r2SCAN+rVV10 gives a loss peak (mostly the O-H stretch of hydrogen-bonded OH bonded to Si; the higher in wavenumber of 2 such) in the infrared difference spectrum (after less before, reacting groups only, field normal to the surface, 20 cm-1 line width) of the step Hf-O-H* + HfCl4 → Hf-O-HfCl3* + HCl (earlier: HfCl4 binds at O-H and loses Cl as HCl, then H2O replaces the grafted group's Cl with OH, releasing HCl (three times)) on hydroxylated (101) face of α-cristobalite SiO$_2$ with 4.9 OH nm⁻² present as single silanols (1.6 nm² cell) (remark: not checked against measurements; the product may have lower forms) an I$_{IR}$ lost per cell (one line of equal height) of 380 km/mol.